Computed values

With r2SCAN+rVV10, we obtain for Co_4 cluster on the clean m-ZrO2(-111) surface (lowest-energy structure lying parallel to the surface) a minimum Co-Co interatomic distance in the cluster of 2.27 Å, a d_min(O_surf) of 1.87 Å, an overall charge state of the cluster from Bader charge analysis of 0.53 e, a μ_spin(cluster), Hirshfeld of 8.1 Bohr magnetons and a cluster–support adhesion energy, E_adh (gas-phase cluster fixed in the adsorbed geometry as reference, positive for binding) of 5.38 eV.